First-principles data

tetragonal Ba1 Ga4 Pd3 (P4/mmm, no. 123), neutral vacancy on the Ga sublattice (V_Ga), 32-atom cell, from the pure elements | SOGGA (remark: doubtful: it includes the strain energy of another functional's geometry) | formation energy 1.8 eV
tetragonal In1 Nb1 Ta1 (I4mm, no. 107), Sn on the In site (Sn_In), 1 in 9 | GGA-PBEsol | ΔE_sub -0.6 eV
Nb3Ru5B2 (P4/mbm), neutral B vacancy, 40-atom cell | r²SCAN | mean outward displacement of first-shell atoms from the defect site -0.003 Å | largest displacement magnitude among host-lattice atoms 0.075 Å
Sn2Ge11Si3 (Pm), neutral Si-on-Ge antisite (site 5 of 11), 32-atom cell, from the pure elements | r2SCAN+SOC (remark: doubtful: it includes the strain energy of another functional's geometry) | formation energy 0.1 eV
K3ScH2F4 (C2/m) | HSE06 | ΔE_f -2.4 eV/atom
quadruple perovskite SrFe4Cu3O12 (Im-3), Mn substituting for Cu, 1 in 6 | r²SCAN (remark: doubtful) | ΔE_sub -3.4 eV
K2RuO2F4 (C2/m), neutral H interstitial, 36-atom cell, from the pure elements | r2SCAN+D3(BJ) | formation energy -1.2 eV
trigonal ordered PtSSe₀.₇₅Te₀.₂₅ (P3m1, no. 156), Ga on the Pt site (Ga_Pt) (next to 6 Se), 1 in 12 | rVV10 | density of states within about 0.4 eV of the Fermi energy 0.221 states/eV per atom
rhombohedral Co2 Mo1 Si3 (R3m, no. 160), Ge on the Si site (Ge_Si) (site 1 of 3), 1 in 12 | HSE06 (remark: doubtful: it includes the strain energy of another functional's geometry) | ΔE_sub 0.6 eV
monoclinic Ag3 Al4 Co6 Rh3 (Cm, no. 8) | GGA-PBEsol | ΔE_f -0.1 eV/atom
(110)-oriented cubic F6 Na1 Rb2 Rh1 surface (Fm3̄m, no. 225), 9.0 Å film | r²SCAN | ionization energy 5.4 eV
TaSn2SSe5 (Cm), sheet, 1 layer | HSE12 | density of states within about 0.2 eV of the Fermi energy 0.137 states/eV per atom